Simulation summary

With DFT (PBEsol), we obtain for trigonal ScCu2YO4 (P-3m1) an atomic volume of 13.8 Å3/atom.
Calculations on rhombohedral ordered In0.5GaAl0.5O3 (R-3) with QSGW yield a calculated minimum vertical band gap of 6.182 eV.